Simulation summary

According to rVV10, W2InGaO8 in Imm2, no. 44 (remark: doubtful: a missing or small moment may come from starting with too little spin, or none) has a N(E) within ~0.4 eV of E_F of 0.449 states/eV per atom. According to HISS, BaCdAu2Zn in F222, no. 22 (remark: without LO-TO splitting) has an ω_max(Γ) of 125 cm-1. At the HISS+SOC level, K4TeSe in P4/mmm, no. 123 shows a cell volume per atom of 41.6 A^3/atom. At the r2SCAN level, ZnTl2Se4 in I-4, no. 82 shows an orientationally averaged effective hole mass (harmonic average) of 0.195 m₀. At the PBEsol level, ZrAuIn in P-6m2 shows a calculated E_gap of 0.00 eV. At the r2SCAN level, Nb2Pd in Fmmm (+1% biaxial strain in the (100) plane, other dimensions held) shows a mean nearest-neighbor separation of 2.800 angstrom, a shortest Nb nearest-neighbour distance of 2.800 angstrom and a distance from Nb to its farthest first-shell neighbor of 3.156 angstrom. At the WC level, Ti3MoN2 in Imm2, no. 44 shows a calculated E_gap of 0.00 eV. According to DD-r2SCANH, BeZnS2 in P-4m2, no. 115 (uniaxial strain ε = +3% along [001]) has a calculated minimum vertical band gap of 4.812 eV.